At the r2SCAN-D4//ωB97X-D3(BJ) level, the gas-phase dissociative electron attachment e⁻ + Sn(iPr) → Sn⁻ + iPr (remark: not checked against measurements) shows a thermochemical threshold at 0 K of 0.31 eV.